When C₂₄H₃₀Cd₂N₂O₁₀ [P-1] is calculated with r²SCAN+rVV10, the band gap pressure coefficient is -78.1 meV/GPa, the theoretical band gap volume deformation potential is 1.41 eV, the theoretical volume deformation potential of the minimum direct band gap is 1.07 eV and the B is 18.1 GPa. When Ag₅Ni₂F₁₂ [C2/m] is calculated with r²SCAN+U, the band gap pressure coefficient is -21.9 meV/GPa, the theoretical band gap volume deformation potential is 1.09 eV, the theoretical volume deformation potential of the minimum direct band gap is 1.69 eV, the logarithmic volume derivative of the magnetic moment is 0.28 and the B is 50.0 GPa. We ran r²SCAN on EuHo2S4 [Pnma] (remark: 4f levels left out; 4f moments left out) and found that its band gap pressure coefficient is -24.0 meV/GPa, its theoretical band gap volume deformation potential is 1.49 eV, its theoretical volume deformation potential of the minimum direct band gap is 1.49 eV, its logarithmic volume derivative of the magnetic moment is 0.03 and its B is 62.2 GPa. When Mg₅VO₆ [C2/m] is calculated with r²SCAN+U, the band gap pressure coefficient is 39.8 meV/GPa, the theoretical band gap volume deformation potential is -6.76 eV, the theoretical volume deformation potential of the minimum direct band gap is -6.93 eV, the logarithmic volume derivative of the magnetic moment is 0.05 and the B is 170 GPa.